w-AlN, pair made of substitutional S on the N site and the Al vacancy, charge -1, spin 1/2, about C1 symmetry, nucleus: N with 4 Al at 1.88 to 1.90 Å, 2.89 Å from the atom with the most spin, the lower in isotropic coupling's size of 2 such by r2SCAN on HSE06 geometries → ¹⁴N nuclear quadrupole coupling constant -0.05 MHz, spin density integrated over the atom's Voronoi cell 0.034 electrons